## ThSi2-type YSi2(110) surface, slab thickness = 8.3 Å
PBEsol results
work function Φ: 3.9 eV
measured: YSi2 (phase not stated): work function = 3 eV

## NaAgGaBO4 (I-4, #82)
HSE06 results
calculated bandgap: 3.1 eV

## Sc4CSn2 (I4/mmm, #139), N incorporated on the C sublattice, site fraction 1/5
r2SCAN results
ΔE_sub: -2.0 eV

## Ca3WN3(0001) surface (P6_3/m, #176), slab thickness = 12.5 Å
LDA results
remark: doubtful: it includes the strain energy of another functional's geometry
E_surf: 0.9 J/m2

## Zr3InC (C2/m, #12)
HISS results
average DOS within approximately ±0.4 eV of the Fermi level: 0.332 states/eV per atom

## TiMo3S7Se (Pm, #6), neutral S vacancy (site 4 of 7), 24-atom supercell
LDA results
average DOS within approximately ±0.4 eV of the Fermi level: 0.198 states/eV per atom

## AsP3 (Cm, #8), 2D form, N = 3 layers
MVS results
remark: doubtful
ionisation energy: 5.9 eV

## Ni3Cu4(001) surface (C2/m, #12), slab thickness = 10.4 Å
r2SCAN results
mean nearest-neighbor separation: 2.384 Å
distance between the top and bottom atomic planes of the slab: 9.752 Å
shortest nearest-neighbor distance: 2.342 Å

## AsSBr (P2_1/m, #11)
HSE06+D3 results
mean atomic volume: 26 Å3/atom

## YbRu2Si2 (I4/mmm)
HSE06 results
average DOS within approximately ±0.4 eV of the Fermi level: 0.460 states/eV per atom

## cubic CdO2 (Pa-3), N substituting for O, 1 in 16
rSCAN results
remark: doubtful: it includes the strain energy of another functional's geometry
ΔE_sub: 2.7 eV

## Ta2W3Mo2 (C2/m, #12), Sc incorporated on the Ta sublattice, dopant: Sc, 12.5%
PBEsol results
average DOS within approximately ±0.4 eV of the Fermi level: 0.505 states/eV per atom

## PbSb2O6 (P-31m, #162)
AM05 results
formation enthalpy: -1.4 eV/atom

## LaPtAl (Pnma, #62)
r2SCAN results
average DOS within approximately ±0.4 eV of the Fermi level: 0.490 states/eV per atom

## AcOCl(100) surface (P4/nmm, #129), slab thickness = 10.5 Å
HSE06 results
calculated bandgap: 4.8 eV

## FeZn(110) surface (P4/mmm, #123), slab thickness = 7.1 Å
r2SCAN results
work function Φ: 4.4 eV